| compound | symmetry | functional | result |
|---|---|---|---|
| SrAg2Y | Fm-3m | rMS-RPBEl | E$_{form}$ -0.21 eV atom⁻¹ |
| SrCa$_2$O$_3$ | Immm, #71 | rigid-ion Morse (force field) | min. optical phonon freq. at Γ (imag. as negative) -129.5 cm⁻¹ |